DFT results

Bi6S2Te7 (space group C2/m) by PBEsol+D3 => computed E_gap 0.38 eV
Ca3SeTe2 (space group No. 164) by r²SCAN => formation enthalpy -2.04 eV/atom
ZrTe (space group P-6m2) by PBEsol => average DOS within approximately ±0.2 eV of the Fermi level 0.156 states/eV per atom, Fermi velocity averaged over the Fermi surface 2.891 10⁵ m/s
Pd7Ge (space group No. 225), +2.4% biaxial strain in the (001) plane, other dimensions held by r²SCAN => average DOS within approximately ±0.2 eV of the Fermi level 1.294 states/eV per atom, E_strain 18.52 meV per atom, average in-plane normal stress (+ tensile, − compressive) 7.806 GPa
ordered ScTe0.5Se0.5 (space group No. 123) by r²SCAN => formation enthalpy -1.48 eV/atom
BaVS3 (space group No. 221), at 2 GPa by PBEsol => a 4.638 angstrom, ρ 4.736 g/cm3, average nearest-neighbor distance ⟨dNN⟩ 2.511 angstrom, smallest first-neighbour distance of vanadium 2.319 angstrom, maximum first-shell V–neighbour separation r_max 2.319 angstrom, volume change -2.152 %; vs experimental value: BaVS3 (hexagonal, P63/mmc) at ambient pressure: density = 4.28 g/cm³ (X-ray diffraction)
NbCo4Pt (space group F-43m) by WC => magnetic moment 0.72 μB/atom
Li2Ti3TaO8 (space group No. 212) by r²SCAN => ρ 5.091 g/cm3, average nearest-neighbor distance ⟨dNN⟩ 2.001 angstrom, a 8.474 angstrom, avg. NN distance at the Ta site (6 neighbors) 2.023 angstrom
C3H6S (space group No. 14), at 1.5 GPa by LDA => conduction-band effective mass 6.36 m_e
Mg4MnCd3S4Te4 (space group No. 8), +4.5% uniaxial strain along [010] by PBEsol => largest atomic spin magnetic moment 4.223 Bohr magnetons, E_strain 6.577 meV per atom, axial stress under uniaxial loading (tensile positive) 1.672 GPa
ZrNi4Zn2Ge (space group No. 123) by PBEsol => lowest ω_opt(Γ) (< 0 if imaginary) 63.56 cm⁻¹
ordered In0.1Ga0.1Al0.8As0.4P0.6 (space group No. 6) by HSE06 => computed E_gap 2.09 eV
Fe5Co2Ni (space group R3m) by PBEsol (remark: without LO-TO splitting) => highest optical phonon frequency at Γ 289 cm⁻¹
ScMnGe (space group Pnma) by r²SCAN => magnetic moment 0.00 μB/atom
RuAl3 (space group P63/mmc), +2% biaxial strain in the (11-20) plane by r²SCAN => (11-20) out-of-plane strain -1.267 %
Ti5Pt (space group Cmmm) by PET-MAD-S 1.6 (machine-learned potential) => lowest ω_opt(Γ) (< 0 if imaginary) 86.12 cm⁻¹
PbSi2Ge3 (space group F222) by r²SCAN => ρ 5.481 g/cm3, average nearest-neighbor distance ⟨dNN⟩ 2.471 angstrom
B2 RuAl, -0.8% biaxial strain in the (110) plane by TASK => average DOS within approximately ±0.2 eV of the Fermi level 0.695 states/eV per atom, Fermi velocity averaged over the Fermi surface 6.301 10⁵ m/s
LaSnSbO6 (space group P-31c) by TM => conduction-band effective mass 0.42 m_e
ordered Hg0.2Zn0.8S0.6Se0.4 (space group No. 44), +1.2% biaxial strain in the (100) plane by PBEsol => atomic volume 22.0 A^3/atom
C14H12O8S4 (space group No. 2), -1% uniaxial strain along [001] by DD-r2SCANH => computed E_gap 2.79 eV
Hf2Ti2Cr3N7 (space group No. 160), at 6 GPa by TM => magnetic moment 0.42 μB/atom
CuIn3Sb2Te2 (space group No. 115) by HSE06 => computed Eg^dir 0.483 eV
CuAgGa2Se4 (space group No. 39) by r²SCAN => ρ 5.536 g/cm3, average nearest-neighbor distance ⟨dNN⟩ 2.415 angstrom, a 8.124 angstrom, cell parameter along the b axis 8.038 angstrom, c 11.52 angstrom
YScOS2 (space group No. 129), on the lattice of LaScOS2 by PBEsol => computed E_gap 0.22 eV
ordered In0.2Al0.4Ga0.4Sb (space group No. 9) by r²SCAN => formation enthalpy -0.23 eV/atom
CaLi2Ga (space group No. 225) by PBEsol => lowest ω_opt(Γ) (< 0 if imaginary) 130.5 cm⁻¹
Zr2C (space group No. 164) by HSE06 => atomic volume 17.3 A^3/atom
ordered Ga0.6Al0.4P0.2Sb0.8 (space group No. 160), -1.2% uniaxial strain along [11-20] by r²SCAN => c 52.34 angstrom, ρ 4.763 g/cm3, average nearest-neighbor distance ⟨dNN⟩ 2.562 angstrom, smallest first-neighbour distance of aluminum 2.625 angstrom, maximum first-shell Al–neighbour separation r_max 2.672 angstrom, average Poisson strain 0.290 %
CuVF6 (space group R-3) by TM => conduction-band effective mass 1.33 m_e
NbW3Se7Te (space group P3m1) by PET-MAD-S 1.6 (machine-learned potential) (remark: doubtful: it includes the strain energy of another functional's geometry) => formation enthalpy -0.62 eV/atom
RbK4CuBi2 (space group No. 166) by PBEsol => B0 15 GPa